Computed values

| Formula | Space group | Functional | Shear modulus [GPa] | Elastic modulus (E) [GPa] | experimental value |
|---|---|---|---|---|---|
| GeSb2Te4 | R3m | r2SCAN+rVV10 | 22 | 53 | - |
| 2H-WSe2 | - | r2SCAN+D4 | 36 | 87 | WSe2 (P63/mmc): Young's modulus = 258.6 GPa (monolayer) |
| Hf3OsCu2 | P-3m1 | r²SCAN | 65 | 171 | - |
| PdAl3 | P21/m | r²SCAN | 40 | 108 | - |
| Ta2ReOs | Fm-3m | r²SCAN | 139 | 362 | - |
| NiRu63 | Fmm2 | r²SCAN | 204 | 510 | - |
| PdAsSe | P213 | r²SCAN | 40 | 105 | - |
| BaCa2Ga2Al3 | P63/mmc | r2SCAN+rVV10 | 37 | 89 | - |
| Ti4AlGe7 | I-4m2 | r2SCAN+rVV10 | 91 | 219 | - |
| Ti2AlB2 | Cmmm | r²SCAN | 159 | 368 | - |
| HoCu2Si2 | I4/mmm | r²SCAN | 80 | 199 | - |
| Rh4Ge | Cmmm | r²SCAN | 76 | 203 | - |
| Sc4V23Ge24Sb | C2 | r²SCAN | 95 | 231 | - |
| Sc3PdAl3Ge2 | P-62m | r2SCAN+rVV10 | 72 | 178 | - |
| CsCl-type VMn | - | r²SCAN | 83 | 189 | - |
| Sr6PbO8 | Fm-3m | r²SCAN | 51 | 129 | - |
| BaPdGe3 | I4mm | r2SCAN+rVV10 | 41 | 104 | - |
| In7RhAs8S32 | I-4 | r2SCAN+rVV10 | 12 | 30 | - |
| FeAlB | Cmcm | r²SCAN | 108 | 269 | - |
| MnVO4 | Cmcm | r2SCAN+U | 41 | 109 | - |
| Nb3GeN | Cmcm | r²SCAN | 101 | 263 | - |
| BaTeF6 | Fdd2 | r2SCAN+rVV10 | 20 | 50 | - |
| SrMg6Ga2 | C2/m | r²SCAN | 19 | 50 | - |
| Li3Pd2Ga | I41/amd | r²SCAN | 21 | 57 | - |